Computed values

We ran HSE06 on r2SCAN geometries on an In atom (bonded to 5 O; to 6 O without the defect; 2.54 Å from the defect) at an O vacancy holding one H (charge +1; as H on metal; the missing O was bonded to 2 In and 2 Ga; nearest metals Ga at 1.8 Å, In at 2.1 Å, Ga at 2.3 Å, In at 2.5 Å and In at 3.6 Å) in InGaZnO4 (amorphous, quench rate = 270 K/ps) (remark: such values missed their lab check, which had only other elements; a learned potential made the glass) and found that its ¹¹⁵In quadrupolar coupling constant C_Q is -195 MHz.
We ran HSE06 on r2SCAN geometries on an In atom (bonded to 5 O; 3.15 Å from the defect) at interstitial H (charge -1; as H on metal; nearest metals Ga at 1.5 Å, In at 2.3 Å, In at 2.9 Å, In at 3.1 Å and In at 3.3 Å) in a-In–Ga–Zn–O with cation ratio In:Ga:Zn = 2:1:1 (remark: such values missed their lab check, which had only other elements; a learned potential made the glass; usually not the lowest form at this charge; includes a lasting rearrangement of the glass) and found that its ¹¹⁵In quadrupolar coupling constant C_Q is -381 MHz.